Crystal; Symmetry; Method; Crystallographic density Dx [g/cm³]; Mean nearest-neighbor separation [Å]; a-axis lattice constant [Å]; b-axis length [Å]; Lattice constant c [Å]; Average bond length from Ir to its 8 closest atoms [Å]
ruthenium iridium silicide (RuIr3Si8); Cmmm; GGA-PBEsol; 8.240; 2.442; 8.008; 11.44; 3.971; 2.459